DFT results

crystal; system; theory; remark; result
the first transition state in the aqueous cleavage of the In-O bond of In(OH)2(H2O)-OSi(OH)3 (a cluster model of a silicate of In) by F⁻; "3 further explicit waters, etchant at 1 mol/L, a path on which the metal first binds the new group; at this point: In-F forms"; ωB97M-V/SMD//B3LYP-D4; -; In-O Wiberg bond order (bond to the leaving group) 0.41
monolayer Ga2S2Se in the α-In2Se3 structure with atomic sequence S–Ga–Se–Ga–S from bottom to top; coherent reversal path at constant lattice; r2SCAN+rVV10; not checked against measurements; Eb for polarization switching 70.39 meV per 5-atom cell
gas-phase ion-pair formation e⁻ + Te(tBu)Cl → TeCl⁻ + tBu⁺ + e⁻; -; ωB97M-V//ωB97X-D3(BJ); not checked against measurements; thermochemical threshold at 0 K 6.36 eV
aqueous hydrolytic cleavage of the Si-O bond of SiF3-OSiH3 (SiO2 cluster model) with acetic acid assistance; 1 M etchant, 3 more waters treated explicitly, associative channel; ωB97M-V/SMD//B3LYP-D4; this method missed its lab check; "ΔG(TS4) vs. separated reactants (Si–O cleavage, 25 °C) 28.2 kJ mol⁻¹; product-complex free energy at 25 °C, referenced to the free reactants 19.1 kJ mol⁻¹"